* ScTiO3 (space group No. 221), pressurized to 4 GPa: DFT (LDA) cell volume per atom 10 A^3/atom
* WNbO4 (space group No. 187), -1% isotropic strain within the (0001) plane: PBE+D3(BJ) cell volume per atom 12 A^3/atom
* InAgO (space group P4/mmm): rev-vdW-DF2 cell volume per atom 18 A^3/atom
* K2BaSnO4 (space group C2/m), +3.6% biaxial strain in the (100) plane: SevenNet-l3i5+D3(BJ) (machine-learned potential) cell volume per atom 18 A^3/atom